Computed values

Compound & Symmetry & Case & Functional & Result \\
\hline
AgNiMnO₄ & Imma, no. 74 & - & PBE+U & enthalpy of formation -1.24 eV/atom \\
fluorite-type LuH2 & Fm-3m & - & PBE & density of states N(E) averaged over approximately EF ± 0.2 eV 0.195 states/eV per atom; mean carrier speed at the Fermi energy 7.173 10⁵ m/s; G_VRH 62.58 GPa; isotropic Young's modulus in the Voigt–Reuss–Hill (VRH) scheme 153.1 GPa; elastic modulus C11 152.6 GPa; elastic modulus C12 61.89 GPa \\
cotunnite-type SnCl₂ & - & - & rev-vdW-DF2 & d_max from Sn to its first coordination shell 3.223 angstrom \\
Co₂NiSi₆ & Immm, no. 71 & - & optB88-vdW & enthalpy of formation -0.36 eV/atom \\
ordered Hf₀.₅Ti₀.₅SeTe & - & sheet & PBE & a-axis lattice constant 3.722 angstrom; unit-cell parameter b 6.551 angstrom; average nearest-neighbor distance ⟨dNN⟩ 2.678 angstrom; thickness t measured between outermost atomic centres 3.632 angstrom; minimum distance from Ti to its nearest neighbors 2.599 angstrom; d_max from Ti to its first coordination shell 2.799 angstrom \\
Mg₇Zr & Fm3̄m, no. 225 & - & PBE & mass per unit volume 2.386 g/cc; average nearest-neighbor distance ⟨dNN⟩ 3.180 angstrom; a-axis lattice constant 8.994 angstrom; average nearest-neighbor distance at the 12-coordinate Zr site 3.180 angstrom \\
ordered Sn₀.₅Ge₀.₅HfO₄ & Cmm2, no. 35 & - & r²SCAN & effective mass of electrons 0.42 m0 \\
H2TeO3 & P1 & - & r2SCAN+D3(BJ) & calculated lowest direct band-gap energy E_dir 4.217 eV \\